Calculated properties

the reaction CHCC(O)CHCHCC* → CCCHCHCO* + CHC* on Rh(100) was studied in harmonic transition-state theory on r²SCAN+rVV10//rev-vdW-DF2 (remark: the same calculation in rev-vdW-DF2 missed its lab check on barriers), where its log10 of the forward rate constant in s⁻¹ (200 °C) equals 5.4, its log10 of the forward rate constant in s⁻¹ (300 °C) equals 6.8, its log10 of the forward rate constant in s⁻¹ (400 °C) equals 7.8 and its log10 of the backward rate constant in s⁻¹ (300 °C, per site at unit coverages) equals -1.4.
Within r2SCAN, an O vacancy near the monoclinic-ZrO2(001)/amorphous-SiO2 interface (0.5 Å from interface 2 on the monoclinic ZrO2 side, 1 Si + 2 Zr neighbours) (remark: one site in one model; a nearby site is lower; a lower state of another sort isn't counted; the same calculation in HSE06 missed its lab check) is found to have a transition level above valence band of monoclinic ZrO2 (+2/0) of 3.31 eV.
Within HSE06 on r²SCAN geometries, an O atom (neighbours Ga at 1.81 Å (which has 4 O), In at 2.19 Å (5 O), In at 2.37 Å (7 O); 2.48 Å from the defect) at an O vacancy holding two H (charge 0; as two H on metals; the missing O was bonded to 2 In and 2 Ga; nearest metals Ga at 1.8 Å, In at 2.3 Å, Ga at 2.5 Å, In at 2.6 Å and Ga at 3.5 Å) in amorphous ternary oxide containing indium and gallium in a mole ratio of 3 to 1 (remark: such values missed their lab check; a learned potential made the glass; the sign means little, as η is near 1) is found to have a quadrupole coupling C_Q of ¹⁷O of 5.58 MHz and a field-gradient asymmetry η of 0.92.
Within transition-state theory with Eckart tunneling on ωB97M-V//ωB97X-D3(BJ), the gas-phase reaction Ru(C2H5)Cp(CO)2 + SiH3NHSiH3 → Ru(N(SiH3)2)Cp(CO)2 + C2H6 (second reactant: a molecular model of an imide bridge; surface modeled: silicon nitride) (remark: not checked against measurements; one step's saddle wasn't found in DFT) is found to have a log10 of the rate constant in cm³ molecule⁻¹ s⁻¹ (100 °C, high-pressure limit) of -42.3, a log10 of the rate constant in cm³ molecule⁻¹ s⁻¹ (200 °C, high-pressure limit) of -36.7, a log10 of the rate constant in cm³ molecule⁻¹ s⁻¹ (300 °C, high-pressure limit) of -33.0 and a log10 of the rate constant in cm³ molecule⁻¹ s⁻¹ (400 °C, high-pressure limit) of -30.4.
Within DD-PBE0 on HSE06 geometries, Ti on Al's site in wurtzite AlN in P63mc (charge 0, spin 1/2, about Cs symmetry, nucleus: Ti with 4 N at 1.96 to 2.06 Å, part of the defect and with the most spin) (remark: transition-metal guests' couplings missed their lab check; the orbital term is left out, and may be large) is found to have an axial ⁴⁷Ti hyperfine coupling b (A∥ = a + 2b) of 16.1 MHz.
Within r²SCAN ΔSCF on r²SCAN+rVV10 geometries, a Cl atom (in CH3AlCl; bonded to Al, and to Hf of the surface; accepting an H bond from O) of the adsorbed product of the step O-H* + AlMe2Cl → O-AlMeCl* + CH4 on hydroxylated (001) surface of monoclinic HfO2 with 7.6 bridging OH groups per nm² (areal coverage of 0.95 per square nanometer) (remark: its lab check passed, but had no case like this; the product may have lower forms) is found to have a core-level Cl 2p3/2 binding energy (from the vacuum level of the adsorbate-free surface, calibrated to one measured line) of 203.63 eV.
Within HSE06 on r²SCAN geometries, the recoil ejection of F from the surface of initially clean Ge(100)-p(2×2) (asymmetric dimers) with 1.6 HF/nm² added (primary knock-on atom F in the topmost position, 1 F–Ge bond to the slab, directed along the normal toward vacuum, 1.28 nm² cell, 0 K) (remark: the same calculation in r2SCAN missed its lab check on differences between elements' cohesive energies) is found to have a frozen-atom removal energy (to take neutral F far away with every atom frozen) of 4.72 eV.
Within TASK on r²SCAN geometries, bismuth-doped Si3Ge (P-4m2) containing 3.8×10²⁰ cm⁻³ of substitutional Bi_Si (1.04% of that sublattice) (ordered alloy, neutral dopant supercell, mm2 site bonded to 2 Si and 2 Ge, cell not relaxed after doping (undoped r2SCAN lattice), no spin-orbit) (remark: the same calculation in HSE06 missed its lab check; another form is close in energy, and other methods may prefer it) is found to have a theoretical change in the band gap on doping (between the host-like band edges) of -0.023 eV.
Within rev-vdW-DF2//r²SCAN+rVV10, the etch step CH3Cl(g) → CH3 (on 1 Al and 2 Ru) + Cl (on 2 Ru) (CH3Cl breaking its C-Cl bond) on clean RuAl(110) slab (cell area 1.00 nm²) (remark: not checked against measurements; its electronic state is in doubt; r2SCAN+rVV10's magnetism here may be an artefact) is found to have an adsorption energy before reaction (negative if bound) of -0.68 eV and a reaction energy (from the separated reactants to the product) of -2.13 eV.
Vacancy-mediated Pd diffusion in niobium carbide NbC in Fm-3m (substitutional on the Nb site, paired with V_Nb) was studied in r2SCAN (remark: not checked against measurements), where its solute-vacancy binding energy (positive if they attract) equals 0.11 eV.
Within r²SCAN+rVV10//rev-vdW-DF2, the reaction CH2CHC* → CHCHC* + H* on Al-terminated Ni2Al3(10-11) (remark: the same calculation in rev-vdW-DF2 missed its lab check) is found to have an activation barrier from the adsorbed reactant of 1.16 eV.
An O atom (bonded to 2 Ga and 1 Zn; 1.87 Å from the defect) at an O vacancy holding two H (charge +2; as one H on metal and a hydroxyl; the missing O was bonded to 1 Ga and 3 Zn; nearest metals Ga at 1.6 Å, Zn at 2.1 Å, Zn at 2.1 Å, Zn at 2.6 Å and In at 3.4 Å) in amorphous In-Ga-Zn-O (In:Ga:Zn = 1:3:6) was studied in r2SCAN (remark: not checked against measurements; a learned potential made the glass; without the cell's charged background, about 0.2 eV higher per unit of positive charge; with the core hole its sign may differ), where its initial-state O 1s binding-energy shift (relative to its element's mean in the defect-free film) equals 0.74 eV and its initial-state O 1s binding-energy shift (relative to the same atom without the defect) equals 0.27 eV.
the transition state of the gas-phase reaction Hf(CH3O)(MeCp)2(CH3) + cyclo[OSiH2OSiH2OSiH2] → Hf(OSiH2OSiH2OSiH2OCH3)(MeCp)2(CH3) (singlet path; second reactant: a molecular model of a siloxane ring of three Si; surface modeled: silica) was studied in ωB97X-D3(BJ), where its Hf-O distance (breaking bond) equals 2.27 Å, its Hf-O Mayer bond order (breaking bond) equals 0.35, its Si-O distance (breaking bond) equals 1.85 Å, its Si-O Mayer bond order (breaking bond) equals 0.69, its Hf-O distance (forming bond) equals 2.22 Å and its Hf-O Mayer bond order (forming bond) equals 0.36.
Within r²SCAN+rVV10, the reaction N(g) → N(surface) on initially clean NiSi(010) (Pnma setting, b the shortest axis) after adsorption of 10.6 N/nm² (cell area 1.13 nm²) (remark: not checked against measurements; a rebuilt layer, which a real surface needn't reach; the starting surface has a lower form) is found to have a mean reaction energy (from zero up to this coverage) of -5.78 eV.
Within r²SCAN+rVV10, the reaction H(g) → H(surface) on Mo(100) slab, initially bare, with H surface coverage of 15.2 atoms per square nanometre (cell area 0.79 nm²) (remark: this method missed its lab check; r2SCAN+rVV10's magnetism here may be an artefact) is found to have a mean reaction energy (from zero up to this coverage) of -3.03 eV.
Within PBEsol + non-self-consistent spin-orbit coupling on rescaled r²SCAN geometries, a free-standing (100) nanofilm (thickness 1.94 nm) of iridium silicide IrSi in Pnma (21 atomic layers thick, terminated on each side by Si 1.00 Å above the next Ir plane before relaxation, current in the [010] direction at 300 K) (remark: not checked against measurements) is found to have a ballistic conductance per width of 15.1 G₀/nm, a ballistic conductance per cross-sectional area of 0.603 ×10¹⁵ S/m², a ratio to the bulk's ballistic conductance per area of 0.888 and a ratio to the bulk's conductivity (at the same constant relaxation time) of 0.632.